| crystal | symmetry | theory | result |
|---|---|---|---|
| orthorhombic Ba6Ga5 | Immm, no. 71 | r2SCAN | 5d-projected local density of states at the Fermi level per eV per barium atom 0.32; 4s-projected local density of states at the Fermi level per eV per gallium atom 0.016; 4p-projected local density of states at the Fermi level per eV per gallium atom 0.39 |
| tetragonal Co4Ge5 | P-4c2, no. 116 | r2SCAN | 3d-projected local density of states at the Fermi level per eV per cobalt atom 0.10; 4s-projected local density of states at the Fermi level per eV per germanium atom 0.005; 4p-projected local density of states at the Fermi level per eV per germanium atom 0.026 |
| orthorhombic AgPdSnS4 | Imma, no. 74 | r2SCAN | 4d-projected local density of states at the Fermi level per eV per silver atom 0.057; 4d-projected local density of states at the Fermi level per eV per palladium atom 0.58; 5s-projected local density of states at the Fermi level per eV per tin atom 0.003; 5p-projected local density of states at the Fermi level per eV per tin atom 0.038; 3p-projected local density of states at the Fermi level per eV per sulfur atom 0.24 |
| monoclinic V2Mo3Cr2 | C2/m, no. 12 | r2SCAN | 3d-projected local density of states at the Fermi level per eV per vanadium atom 0.37; 4d-projected local density of states at the Fermi level per eV per molybdenum atom 0.26; 3d-projected local density of states at the Fermi level per eV per chromium atom 0.27 |
| tetragonal SrMgAg2Al | I-4m2, no. 119 | r2SCAN | 4d-projected local density of states at the Fermi level per eV per strontium atom 0.77; 4d-projected local density of states at the Fermi level per eV per silver atom 0.057; 3p-projected local density of states at the Fermi level per eV per aluminum atom 0.92 |
| orthorhombic CuRuF5 | Imm2, no. 44 | r2SCAN | 3d-projected local density of states at the Fermi level per eV per copper atom 0.98; 4d-projected local density of states at the Fermi level per eV per ruthenium atom 1.13; 2p-projected local density of states at the Fermi level per eV per fluorine atom 0.090 |
| orthorhombic ScCuSi2 | Cmcm, no. 63 | r2SCAN | 3d-projected local density of states at the Fermi level per eV per scandium atom 0.34; 3d-projected local density of states at the Fermi level per eV per copper atom 0.036; 3p-projected local density of states at the Fermi level per eV per silicon atom 0.091 |
| tetragonal Ba4SrZn | P4/mmm, no. 123 | r2SCAN | 5d-projected local density of states at the Fermi level per eV per barium atom 0.66; 4d-projected local density of states at the Fermi level per eV per strontium atom 0.28; 3d-projected local density of states at the Fermi level per eV per zinc atom 0.005 |